- Rh3Te8 (P2_1/c): r2SCAN net spin moment 0.00 Bohr magnetons per atom
- GeTaSe4 (P2/c): r²SCAN+rVV10 net spin moment 0.00 Bohr magnetons per atom
- CuIn3Te5 (P3m1): r²SCAN+rVV10 net spin moment 0.00 Bohr magnetons per atom
- HoMnPS (Pnma): r²SCAN+rVV10 (remark: 4f moments left out) net spin moment 0.00 Bohr magnetons per atom
- IrSbTe4 (P21): r²SCAN+rVV10 net spin moment 0.00 Bohr magnetons per atom
- Be13C5N2 (P4/mmm): r2SCAN net spin moment 0.00 Bohr magnetons per atom
- ThVN3 (Pm-3m): r2SCAN net spin moment 0.00 Bohr magnetons per atom
- CsRuO2 (I-42d): HSE06 net spin moment 0.00 Bohr magnetons per atom